When a free-standing θ-Al2O3(-201) slab (C2/m) with 6 cation layers (planes indexed in a 11.8 × 2.9 × 5.6 Å lattice, (2×1) surface mesh, loading of 4 H2O/41 Å² on each face) is calculated with r²SCAN+rVV10 (remark: not checked against measurements; some molecules are loosely bound and turn easily; sensitive to the arrangement of H), the absolute electrostatic potential energy difference between the vacuum regions on either side of the slab is 0.00 eV and the ionization potential change ΔI compared with the bare slab (bulk valence band top to vacuum level, both faces averaged) is -1.30 eV.